La2Co2O3Se2 in I4/mmm by DFT-r2SCAN => formation energy -2.2 eV per atom
Na3PO4 in I-42d by DFT-r2SCAN => formation energy -2.3 eV per atom; vs measured: Na3PO4 (tetragonal, P-421c): formation enthalpy -1917 kJ/mol (298 K)